With r²SCAN, we obtain for AuPt (P4/mmm) (remark: doubtful) an enthalpy of mixing ΔH_mix with respect to pure Fm-3m platinum and Fm-3m gold of 72.05 meV atom⁻¹.
Calculations on AuPt3 (Pm-3m) with r²SCAN (remark: doubtful) yield an enthalpy of mixing ΔH_mix with respect to pure Fm-3m platinum and Fm-3m gold of 58.29 meV atom⁻¹.